Simulation summary

* Ba3Zn2O5 (space group Immm, orthorhombic): HSE (remark: doubtful) hole mass (harmonic mean over directions) 1.732 m_e
* ordered MgS0.6Te0.4 (space group Imm2, orthorhombic): r²SCAN hole mass (harmonic mean over directions) 0.603 m_e, highest zone-centre vibration of the computed cell 366.1 cm⁻¹